First-principles data

r2SCAN with independent particles and HSE06's gap predicts that SrCaYBiO6 (space group P21, #4) has a Abbe number of 24.5, a spread of the onset of absorption between polarisations of 0.03 eV, an electronic permittivity by independent particles of 3.92, a limiting solar efficiency of a film 500 nm thick of 0.0 % and an absorption coefficient at 589 nm of 0.00 per μm. HSE06 gives hafnium titanium oxide (Hf7TiO16) (space group P-1, #2) a calculated band gap with spin-orbit coupling of 4.57 eV. r²SCAN predicts that Ir3Zn5 intermetallic (space group Cmmm, #65) has a shear modulus of 65 GPa and a Young's modulus of 177 GPa. r²SCAN predicts that CoIn8 intermetallic (space group I422, #97) has a density of 7.26 g/cm³, a cohesive energy of 2.62 eV/atom and a states at Fermi level of 0.48 per eV per atom. r²SCAN gives NaSrAs (space group P-62m) a lattice thermal conductivity in its best direction at 300 K by the Boltzmann equation in r2SCAN of 3.06 W/(m K). r2SCAN+rVV10 predicts that the (021) surface of CaLaGa3OS6 (space group P21) has a surface energy of 0.86 J/m2. HSE06 gives Pb2Y2O7 (space group Fd-3m) a calculated band gap of 2.30 eV. r²SCAN predicts that Pb3GeO5 (space group P21, #4) has a shear modulus of 25 GPa and a Young's modulus of 59 GPa.